r²SCAN+rVV10 run on amorphous-phase Y2Si2O7, reaction Y-O + HF → Y-F + H-O of one molecule with one Y-O bond, at one 2.44 Å bond picked as typical, with the attacked Y bonded to 7 O, and the leaving O to 1 Si and 2 Y at angles of 102° and 136° to the bond, in the product (remark: a learned potential made the glass; other bonds change too; the molecule falls apart with no barrier) finished: QTAIM charge of the attacked Y center = 2.30 e, AIM charge on the departing oxygen atom = -1.45 e, Bader charge of the molecule-derived F = -0.82 e, Bader charge of the transferred hydrogen = 0.64 e
r2SCAN run on amorphous InGaZnO4 generated with a cooling rate of 270 K/ps, In atom (bonded to 6 O at 2.10 to 2.52 Å), quenched, defect-free, sample ID 5 (remark: such values missed their lab check, which had only other elements; a learned potential made the glass) finished: C_Q(¹¹⁵In) = 208 MHz, asymmetry parameter of the nuclear quadrupole interaction = 0.69